First-principles data

compound  case  theory  remark  trap energy ET − EV for the +2/+1 transition, with respect to the Si₀.₅Ge₀.₅ valence band [eV]  trap energy ET − EV for the +1/0 transition, with respect to the Si₀.₅Ge₀.₅ valence band [eV]
regular Si-Si bond with added H and OH near the interface of SiO2 on Si0.5Ge0.5(001) strained to Si  depth in Si₀.₅Ge₀.₅ = 1.6 Å, relative to interface 1  HISS  one site in one model; one charge is only metastable; a lower structure may be missing; its rebonding leaves an atom further out short of a bond; its depth differs with its charge; the same calculation in HSE06 missed its lab check  -0.40  -0.47